Computed values

hexagonal Re (No. 194), free-standing (0001) nanofilm (thickness 0.45 nm), 2 atomic layers, 300 K, current along [11-20] by DFT (r2SCAN) (remark: not checked against measurements) -> G_ball/W (ΔE_F = -0.2 eV) 7.12 G₀/nm, G_ball/W (ΔE_F = -0.1 eV) 7.04 G₀/nm, G_ball/W (ΔE_F = +0.1 eV) 8.69 G₀/nm, G_ball/W (ΔE_F = +0.2 eV) 7.90 G₀/nm
cubic NbC (No. 225), Ga_i migration by DFT (r2SCAN) -> Bader charge on Ga in the most stable configuration -0.41 e, μ(Ga) in the lowest-energy state 0 μ_B, relaxation volume in the lowest-energy state 19.5 Å³, shortest Ga–C interatomic distance in the most stable configuration 1.94 Å, shortest Ga–Nb interatomic distance in the most stable configuration 2.44 Å
amorphous In-Zn-O with In:Zn = 1:3, Zn atom (bonded to 4 O; 3.79 Å from the defect) (the lower in coupling of 2 such) at an O vacancy with one H 3.4 Å away (charge -1; as H on metal; the missing O was bonded to 4 Zn; the metals nearest to the vacant site are In at 1.8 Å, Zn at 1.9 Å, Zn at 1.9 Å, Zn at 2.7 Å and Zn at 3.1 Å) by LAK on r2SCAN geometries (remark: such values missed their lab check; a learned potential made the glass; it may ionize in a larger cell; metals trap two of the electrons, and in HSE06 such forms are almost never as stable as charge +1; the sign means little, as η is near 1) -> ⁶⁷Zn quadrupole coupling constant (C_Q) -22.7 MHz
3C-SiC (No. 216), substitutional antimony impurity at the carbon site (Sb_C), charge +1 by PBEsol (partly with r2SCAN force constants) + T-matrix (remark: not checked against measurements; the defect's scattering is probably a little low; a charged defect's resonance can depend on the cell's size) -> minimum resonant phonon-scattering frequency, sharp or broad, from the phase shifts δ(ω) 3.8 THz